Computed values

interstitial C near the interface of Al2O3 on 4H-SiC(0001), 2.8 Å into the amorphous Al2O3 from interface 1, the Si face, (0001), of 4H-SiC against Al2O3, bonded to 1 Al + 2 O at charge +2, bonded to 2 Al + 1 H + 1 O at charge -2; HSE06 (remark: one site in one model; a metastable level; its rebonding leaves an atom further out short of a bond; the defect moves or rebonds away from this site; this method missed its lab check; includes rebonding); ε_vert(+1 → 0) − E_VBM of 4H-SiC 3.32 eV; Franck-Condon relaxation energy in charge state 0 after the vertical transition from +1 2.37 eV; configuration coordinate displacement ΔQ for the +1/0 transition 9.5 amu^½ Å
near-interfacial C_i defect in the SiO₂-on-4H-SiC(11̄00) structure, host: amorphous SiO₂, depth from interface 2: 5.1 Å, coordination at charge +2: 1 O + 1 Si, at charge -2: 1 O + 2 Si; HSE06 (remark: one site in one model; one charge is only metastable; includes a wider rearrangement of the stack; its depth differs with its charge; this method missed its lab check; includes rebonding); ε_vert(-1 → 0) − E_VBM of 4H-SiC 1.42 eV; Franck-Condon relaxation energy in charge state 0 after the vertical transition from -1 2.21 eV; configuration coordinate displacement ΔQ for the 0/-1 transition 15.7 amu^½ Å